Computed values

CsZr3Ta6N12 (P-31m) was studied in r2SCAN, where its compression modulus equals 102 GPa.
Within r2SCAN, Dy4OsIn (F-43m) (remark: 4f moments left out) is found to have a net spin moment of 0.00 μB per atom.
BaCu2O4 (I41/a, #88) was studied in r2SCAN+U, where its net spin moment equals 0.00 μB per atom.
Within the study of adsorption in HSE06+D4 (starting from r2SCAN's structures), the (001) surface of Pt8Ge5As3Se8 (P1) is found to have a H adsorption energy (HSE06+D4) of -0.43 eV.